Calculated properties

Compound & Case & Functional & Remark & Electronic energy of the doublet relative to the quartet [eV] \\
\hline
gaseous Co(EtCp)⁺ & quartet, cation of: (ethylcyclopentadienyl)cobalt & r2SCAN-D4//ωB97X-D3(BJ) & the doublet is spin-contaminated, so the true gap may differ much & 0.07 \\
gaseous Co(tBu-dad) & name: (1,4-di-tert-butyl-1,4-diazabutadiene)cobalt & ωB97M-V//ωB97X-D3(BJ) & the doublet is spin-contaminated, so the true gap may differ much; a ground state's spin is unsure & -0.03 \\
gaseous WFCl2 & name: dichlorofluorotungsten & B2GP-PLYP-D3(BJ)//ωB97X-D3(BJ) & the doublet is spin-contaminated, so the true gap may differ much & 0.37 \\
gaseous Hf(MeCp)2⁻ & quartet, anion of: bis(methylcyclopentadienyl)hafnium & r2SCAN-D4//ωB97X-D3(BJ) & more diffuse functions might bind the anion more & 0.22 \\
gaseous RhBr⁺ & quartet, cation of: rhodium monobromide & PBE0-D3(BJ)//ωB97X-D3(BJ) & the doublet is spin-contaminated, so the true gap may differ much & 0.35 \\
gaseous Co(acac)2 & name: bis(acetylacetonato)cobalt & r2SCAN-D4//ωB97X-D3(BJ) & - & 0.19 \\
gaseous Nb(SH)2 & name: bis(sulfanyl)niobium & PBE0-D3(BJ)//ωB97X-D3(BJ) & the doublet is spin-contaminated, so the true gap may differ much & 0.45 \\
gaseous PdCl2⁺ & quartet, cation of: palladium dichloride & ωB97M-V//ωB97X-D3(BJ) & the doublet is spin-contaminated, so the true gap may differ much & 0.19 \\
gaseous Co(EtCp)⁻ & quartet, anion of: (ethylcyclopentadienyl)cobalt & PBE0-D3(BJ)//ωB97X-D3(BJ) & the doublet is spin-contaminated, so the true gap may differ much & 0.28 \\
gaseous NiF(OH)⁺ & quartet, cation of: fluoro(hydroxo)nickel & r2SCAN-D4//ωB97X-D3(BJ) & the doublet is spin-contaminated, so the true gap may differ much & 0.55 \\
gaseous RhI2 & name: rhodium diiodide & r2SCAN-D4//ωB97X-D3(BJ) & a ground state's spin is unsure & 0.20 \\
gaseous ZrCl & name: zirconium monochloride & ωB97M-V//ωB97X-D3(BJ) & a ground state's spin is unsure & 0.00 \\
gaseous Mo(allyl)2⁻ & quartet, anion of: bis(allyl)molybdenum & PBE0-D3(BJ)//ωB97X-D3(BJ) & a ground state's spin is unsure & 0.14 \\
gaseous OsCl3 & name: osmium trichloride & B2GP-PLYP-D3(BJ)//ωB97X-D3(BJ) & - & 0.53 \\
gaseous NbCl3⁻ & quartet, anion of: niobium trichloride & ωB97M-V//ωB97X-D3(BJ) & the doublet is spin-contaminated, so the true gap may differ much & 0.50 \\
gaseous CoI(CO)⁺ & quartet, cation of: carbonyliodocobalt & B2GP-PLYP-D3(BJ)//ωB97X-D3(BJ) & the doublet is spin-contaminated, so the true gap may differ much; a ground state's spin is unsure & -0.09 \\
gaseous MoF2⁺ & quartet, cation of: molybdenum difluoride & B2GP-PLYP-D3(BJ)//ωB97X-D3(BJ) & - & 0.37 \\
gaseous Co(SiH3)⁻ & quartet, anion of: (silyl)cobalt & B2GP-PLYP-D3(BJ)//ωB97X-D3(BJ) & the doublet is spin-contaminated, so the true gap may differ much; a ground state's spin is unsure; an electronic state is unsure & -0.55 \\
gaseous TiHCl⁻ & quartet, anion of: chlorohydridotitanium & PBE0-D3(BJ)//ωB97X-D3(BJ) & a ground state's spin is unsure & 0.26 \\
gaseous ZrI & name: zirconium monoiodide & ωB97M-V//ωB97X-D3(BJ) & the doublet is spin-contaminated, so the true gap may differ much; a ground state's spin is unsure & 0.12 \\
gaseous IrHCl2⁺ & quartet, cation of: dichlorohydridoiridium & PBE0-D3(BJ)//ωB97X-D3(BJ) & the doublet is spin-contaminated, so the true gap may differ much & 0.23 \\
gaseous TaH2Cl⁻ & quartet, anion of: chlorodihydridotantalum & B2GP-PLYP-D3(BJ)//ωB97X-D3(BJ) & a ground state's spin is unsure & 0.11 \\
gaseous Rh(iPr-amd)⁻ & quartet, anion of: (N,N'-diisopropylacetamidinato)rhodium & r2SCAN-D4//ωB97X-D3(BJ) & the doublet is spin-contaminated, so the true gap may differ much; a ground state's spin is unsure & 0.00 \\
gaseous MoCl3(OiPr)⁻ & quartet, anion of: trichloro(isopropoxo)molybdenum & PBE0-D3(BJ)//ωB97X-D3(BJ) & the doublet is spin-contaminated, so the true gap may differ much & 0.56 \\